DFT results

r2SCAN predicts that ZnV4GeN2 in P-6m2 has a log moment slope with log volume of 7.62 and a hydrostatic bulk modulus of 119 GPa.
r2SCAN + SOC gives MnRb2I5 in I4mm an orbital moments (spins along a, Mn) of 0.055 μB.